We ran HSE06 on r2SCAN geometries on SnO2 (P42/mnm) doped on the Sn site at an atomic ratio Ti/(Ti + Sn) = 3.12% (8.6×10²⁰ cm⁻³) (periodic charge-neutral doping, pristine r2SCAN lattice constants, SOC not included) (remark: not checked against measurements) and found that its mean energy of the lowest Ti d level in the conduction band (above the valence band edge) is 4.28 eV, its bottom of the lowest Ti d level in the conduction band (above the valence band edge) is 4.25 eV, its top of the lowest Ti d level in the conduction band (above the valence band edge) is 4.29 eV, its filling of the lowest Ti d level in the conduction band is 0.0 % and its share on Ti of the lowest Ti d level in the conduction band is 80 %.